We ran r²SCAN+rVV10 on orthorhombic antipolar ZrO2 (space group No. 61, Pbca) containing lanthanum on 6.25% and tantalum on 6.25% of its cation sites (polar-phase (001) in-plane lattice, ε∥ = 0%, this phase in its lowest-energy epitaxial orientation, single quasirandom Zr28La2Ta2O64 supercell) and found that its effective coordination number of La is 6.9, its mean bond length of La is 2.379 Å, its effective coordination number of Zr is 6.8, its mean bond length of Zr is 2.151 Å, its effective coordination number of Ta is 6.8 and its mean bond length of Ta is 2.054 Å.